Simulation summary

Fm3̄m BaSe(100)/Fm3̄m Na₂Se(110), lattice match 2 by r2SCAN+rVV10 with HSE06 band edges => Ev(BaSe) - Ev(Na₂Se) 0.414 eV, Ec(BaSe) - Ec(Na₂Se) 0.135 eV
P63mc AlN(10-10) on Fm-3m SrSe(100) by r2SCAN+rVV10 with HSE06 band edges => Ev(AlN) - Ev(SrSe) -1.20 eV, Ec(AlN) - Ec(SrSe) 1.51 eV
P6₃/mmc BN(0001)/P6₃mc InN(101̄0) by r2SCAN+rVV10 with HSE06 band edges => Ev(BN) - Ev(InN) -0.588 eV, Ec(BN) - Ec(InN) 4.24 eV
Fm3̄m KF(100)/I4/mcm Ba₃SiO₅(001) by r2SCAN+rVV10 with HSE06 band edges => Ev(KF) - Ev(Ba₃SiO₅) -4.04 eV, Ec(KF) - Ec(Ba₃SiO₅) -0.579 eV
F4̄3m ZnSe(110)/P4₂/mnm ZnF₂(100) by r2SCAN+rVV10 with HSE06 band edges => Ev(ZnSe) - Ev(ZnF₂) 4.03 eV, Ec(ZnSe) - Ec(ZnF₂) 0.218 eV
Fm3̄m NaF(100)/F4̄3m AlAs(110) by r2SCAN+rVV10 with HSE06 band edges => Ev(NaF) - Ev(AlAs) -4.69 eV, Ec(NaF) - Ec(AlAs) 2.16 eV
P4₂/mnm ZnF₂(110)/P6₃mc CdS(101̄0) by r2SCAN+rVV10 with HSE06 band edges => Ev(ZnF₂) - Ev(CdS) -2.62 eV, Ec(ZnF₂) - Ec(CdS) 1.35 eV
P-3m1 MgCl2(0001) on I-42d AgGaTe2(101) by r2SCAN+rVV10 with HSE06 band edges => Ev(MgCl₂) - Ev(AgGaTe₂) -3.92 eV, Ec(MgCl₂) - Ec(AgGaTe₂) 2.03 eV
Fm3̄m SrF₂(110)/P2₁/m TiS₃(001), lattice match 2 by r2SCAN+rVV10 with HSE06 band edges => Ev(SrF₂) - Ev(TiS₃) -2.93 eV, Ec(SrF₂) - Ec(TiS₃) 5.05 eV
Fm-3m CaO(100) on Pmc21 ScAlN2(110) [wurtzite (10-10)], fit 2 by r2SCAN+rVV10 with HSE06 band edges => Ev(CaO) - Ev(ScAlN₂) -1.46 eV, Ec(CaO) - Ec(ScAlN₂) -0.355 eV
P3̄m1 MgBr₂(0001)/R3̄m LaCuO₂(011̄2) by r2SCAN+rVV10 with HSE06 band edges => Ev(MgBr₂) - Ev(LaCuO₂) -2.67 eV, Ec(MgBr₂) - Ec(LaCuO₂) -1.03 eV
Fm3̄m SrO(100)/Pm3̄m PbTiO₃(100) by r2SCAN+rVV10 with HSE06 band edges => Ev(SrO) - Ev(PbTiO₃) -0.308 eV, Ec(SrO) - Ec(PbTiO₃) 1.76 eV
P3̄m1 MgCl₂(0001)/P4₂/mmc PtS(110), lattice match 2 by r2SCAN+rVV10 with HSE06 band edges => Ev(MgCl₂) - Ev(PtS) -2.87 eV, Ec(MgCl₂) - Ec(PtS) 2.56 eV
Fm-3m BaF2(110) on Pnma BaCeO3(001) by r2SCAN+rVV10 with HSE06 band edges => Ev(BaF₂) - Ev(BaCeO₃) -2.13 eV, Ec(BaF₂) - Ec(BaCeO₃) 2.80 eV
Pm-3m KMgF3(110) on R-3c LaAlO3(10-14), fit 2 by r2SCAN+rVV10 with HSE06 band edges => Ev(KMgF₃) - Ev(LaAlO₃) -3.47 eV, Ec(KMgF₃) - Ec(LaAlO₃) 1.08 eV
R3̄c Al₂O₃(011̄2)/P4₂/mmc PtS(101) by r2SCAN+rVV10 with HSE06 band edges => Ev(Al₂O₃) - Ev(PtS) -2.56 eV, Ec(Al₂O₃) - Ec(PtS) 4.07 eV
Fm3̄m NaBr(100)/Fm3̄m K₂Te(111) by r2SCAN+rVV10 with HSE06 band edges => Ev(NaBr) - Ev(K₂Te) -2.52 eV, Ec(NaBr) - Ec(K₂Te) 0.0400 eV
R-3c Al2O3(0001) on P63/mmc MoTe2(0001) by r2SCAN+rVV10 with HSE06 band edges => Ev(Al₂O₃) - Ev(MoTe₂) -1.89 eV, Ec(Al₂O₃) - Ec(MoTe₂) 5.10 eV
Fm3̄m NaCl(110)/Cmcm InI(111) by r2SCAN+rVV10 with HSE06 band edges => Ev(NaCl) - Ev(InI) -3.44 eV, Ec(NaCl) - Ec(InI) 1.83 eV
Fm3̄m BaF₂(110)/P3₁21 B₂O₃(011̄1) by r2SCAN+rVV10 with HSE06 band edges => Ev(BaF₂) - Ev(B₂O₃) -0.175 eV, Ec(BaF₂) - Ec(B₂O₃) 0.145 eV
P6₃mc ZnO(101̄0)/Pnnm FeP₂(010) by r2SCAN+rVV10 with HSE06 band edges => Ev(ZnO) - Ev(FeP₂) -1.34 eV, Ec(ZnO) - Ec(FeP₂) -0.431 eV
Fm3̄m BaO(100)/P3̄m1 Ba₃MgNb₂O₉(011̄1) by r2SCAN+rVV10 with HSE06 band edges => Ev(BaO) - Ev(Ba₃MgNb₂O₉) 0.667 eV, Ec(BaO) - Ec(Ba₃MgNb₂O₉) -0.364 eV
Fm3̄m NaBr(110)/P2₁/c La₂SiO₅(010) by r2SCAN+rVV10 with HSE06 band edges => Ev(NaBr) - Ev(La₂SiO₅) 0.477 eV, Ec(NaBr) - Ec(La₂SiO₅) -0.427 eV
P4₁2₁2 SiO₂(100)/P4̄m2 AlInP₂(100) [zincblende (110)] by r2SCAN+rVV10 with HSE06 band edges => Ev(SiO₂) - Ev(AlInP₂) -3.69 eV, Ec(SiO₂) - Ec(AlInP₂) 1.68 eV
F4̄3m ZnS(110)/P4̄m2 HgCdTe₂(100) [zincblende (110)] by r2SCAN+rVV10 with HSE06 band edges => Ev(ZnS) - Ev(HgCdTe₂) -1.26 eV, Ec(ZnS) - Ec(HgCdTe₂) 1.71 eV
I-42d CuAlS2(110) on P63mc CdS(11-20) by r2SCAN+rVV10 with HSE06 band edges => Ev(CuAlS₂) - Ev(CdS) 0.845 eV, Ec(CuAlS₂) - Ec(CdS) 1.79 eV
Fm3̄m NaI(100)/I4̄3m Ca₄Al₆O₁₃(100) by r2SCAN+rVV10 with HSE06 band edges => Ev(NaI) - Ev(Ca₄Al₆O₁₃) 1.35 eV, Ec(NaI) - Ec(Ca₄Al₆O₁₃) 0.219 eV
R3̄c Al₂O₃(011̄2)/Ia3̄ Sc₂O₃(100) by r2SCAN+rVV10 with HSE06 band edges => Ev(Al₂O₃) - Ev(Sc₂O₃) -1.37 eV, Ec(Al₂O₃) - Ec(Sc₂O₃) 1.14 eV
Fm3̄m CaS(100)/R3̄m RbLuS₂(101̄1), lattice match 3 by r2SCAN+rVV10 with HSE06 band edges => Ev(CaS) - Ev(RbLuS₂) 0.530 eV, Ec(CaS) - Ec(RbLuS₂) 0.693 eV
R3̄c AlF₃(011̄2)/P6₃mc GaN(101̄0) by r2SCAN+rVV10 with HSE06 band edges => Ev(AlF₃) - Ev(GaN) -5.28 eV, Ec(AlF₃) - Ec(GaN) 2.27 eV
Fm3̄m BaS(100)/I23 Bi₁₂GeO₂₀(100) by r2SCAN+rVV10 with HSE06 band edges => Ev(BaS) - Ev(Bi₁₂GeO₂₀) 0.817 eV, Ec(BaS) - Ec(Bi₁₂GeO₂₀) 0.511 eV
F-43m ZnTe(100) on Pnnm FeAs2(101) by r2SCAN+rVV10 with HSE06 band edges => Ev(ZnTe) - Ev(FeAs₂) -0.306 eV, Ec(ZnTe) - Ec(FeAs₂) 0.405 eV